| Crystal | Symmetry | System | Theory | Remark | Result | experiment |
|---|---|---|---|---|---|---|
| CaMgSnO4 | I4mm | - | SevenNet-0 (machine-learned potential) | - | V/N 13.5 Å^3/atom | - |
| TiCoAgAl | P4mm | -3.6% biaxial strain in the (001) plane, other dimensions held | PBE | - | near-Fermi-level density of states (DOS, window half-width ≈ 0.2 eV) 0.869 states/eV per atom; avg. Fermi velocity vF 2.484 10⁵ m/s; energy difference ΔE with respect to the unstrained lattice 36.70 meV atom⁻¹; average in-plane stress (tensile positive) -12.27 GPa | - |
| ordered Mg0.75Zn0.25O | P-43m | (001)-plane biaxial strain: -1% | PBE | - | εs 6.7 | - |
| KNaSeO4 | P-3m1 | - | MACE-MPA-0+D3(BJ) (machine-learned potential) | without LO-TO splitting | highest-frequency Γ mode without LO–TO splitting 900 1/cm | - |
| Ru | Fm-3m | - | r2SCAN | - | elastic stiffness constant C44 266.6 GPa; Hill-averaged Poisson ratio 0.249; longitudinal sound velocity vl (polycrystalline) 6.990 km s⁻¹; S-wave velocity of the polycrystalline material 4.039 km s⁻¹; elastic-constant Debye temperature TD 559.2 K | Ru (P63/mmc): longitudinal speed of sound = 6530 m/s, Debye temperature = 600 K (0 K); Ru (hcp, P63/mmc): Poisson's ratio = 0.25 (298 K, annealed), transverse speed of sound = 3740 m/s |
| Pb2ZnF6 | I4/mmm | - | rVV10 | - | lattice parameter a 4.022 Å; lattice parameter c 15.81 Å; density 7.709 g/cm3; average distance from each atom to its closest neighbor 2.239 Å; minimum distance from Zn to its nearest neighbors 2.011 Å; distance from Zn to its farthest first-shell neighbor 2.029 Å | - |
| LuHgAlC2 | P-4m2 | - | PET-OMAD-S (machine-learned potential) | - | min. optical phonon freq. at Γ (imag. as negative) -137.3 1/cm | - |
| ordered Cd0.5Zn0.5O | P-4m2 | - | PET-MAD-S 1.6 (machine-learned potential) | - | V/N 13.8 Å^3/atom | - |
| lonsdaleite (C) | P6_3/mmc | (0001)-plane biaxial strain: -2% | GW (G₀W₀@PBE) | - | theoretical bandgap 4.21 eV | unstrained C (diamond, Fd-3m): band gap = 5.4 eV (0 K) |
| rock-salt TaC | Fm-3m | - | PBEsol | - | bulk modulus B0 346 GPa | bulk modulus = 330 GPa (298 K, isothermal) |
| ordered Si0.5Ge0.5 | Pmna | - | r2SCAN | - | distance from Si to its farthest first-shell neighbor 2.402 Å | - |
| GaSe | - | sheet | PBE | - | electron effective mass m* 0.26 mₑ | - |
| CsCl-type VMn | - | (001)-plane biaxial strain: -2% | PBE | - | D(EF) 0.315 states/eV per atom; avg. Fermi velocity vF 5.441 10⁵ m/s; energy difference ΔE with respect to the unstrained lattice 17.11 meV atom⁻¹; average in-plane stress (tensile positive) -11.51 GPa | - |
| ordered Ga0.75Al0.25As | P3m1 | ε_[0001] = +3.6%, uniaxial | LDA | - | theoretical bandgap 0.37 eV | Ga0.75Al0.25As (alloy, F-43m): band gap = 1.81 eV (film, 300 K, direct, reflectivity) |
| HfTi2VO8 | Pmmm | ε_[001] = -3%, uniaxial | CHGNet 0.3.0 (machine-learned potential) | - | V/N 10.9 Å^3/atom | - |
| Ba2CuWO6 | Fm-3m | - | PBE | - | near-Fermi-level density of states (DOS, window half-width ≈ 0.2 eV) 0.413 states/eV per atom | - |
| AlB2-type ZrB2 | P6/mmm | -2.4% biaxial strain in the (0001) plane | PBE | - | lattice parameter a 3.092 Å; lattice parameter c 3.584 Å; density 6.314 g/cm3; average distance from each atom to its closest neighbor 2.033 Å; minimum distance from B to its nearest neighbors 1.785 Å; distance from B to its farthest first-shell neighbor 1.785 Å | unstrained ZrB2 (C32, P6/mmm): a = 3.171, c = 3.535 Å (B-rich); unstrained ZrB2 (P6/mmm): density = 6.1 g/cm³ (theoretical density) |
| ordered Y3Sc0.5In0.5N4 | P2/m | - | PET-MAD-S 1.6 (machine-learned potential) | without LO-TO splitting | highest-frequency Γ mode without LO–TO splitting 579 1/cm | - |
| PdSTe | P3m1 | lattice parameters set to HfSTe values | LDA (VWN) | - | near-Fermi-level density of states (DOS, window half-width ≈ 0.2 eV) 0.370 states/eV per atom; avg. Fermi velocity vF 2.843 10⁵ m/s | - |
| InGaSe2 | R3m | -2.4% biaxial strain in the (0001) plane | SevenNet-l3i5+D3(BJ) (machine-learned potential) | without LO-TO splitting | highest-frequency Γ mode without LO–TO splitting 267 1/cm | - |
| BaAl2HfO6 | P4/mmm | - | HSEsol | - | theoretical minimum direct band gap 3.927 eV | - |
| ordered Ge0.875Si0.125 | Cm | - | PBEsol | - | V/N 22.4 Å^3/atom | - |
| ordered HfGe0.5Si0.5O4 | Cmm2 | - | PBE | - | hole conductivity effective mass (directional harmonic mean) 2.114 mₑ | - |
| Sc3YB2N6 | Cm | - | PBEsol | - | hole conductivity effective mass (directional harmonic mean) 1.499 mₑ | - |